First-principles data

shorted PbZr0.5Ti0.5O3-based FeCAP (P4mm phase, (001) orientation) with Ir(001) electrodes, 16 cation planes thick, ending in (Zr,Ti)O2 below and PbO above, ordered alloy, fcc Ir strained to fit the film, abrupt single-domain model, polarized away from the top interface, at the interface that the polarization points toward by r²SCAN+rVV10 (remark: not checked against measurements) -> areal density of contacts from the film's Zr to the electrode's Ir 12.6 per nm², shortest length of contacts from the film's Zr to the electrode's Ir 2.83 Å, mean length of contacts from the film's Zr to the electrode's Ir 2.86 Å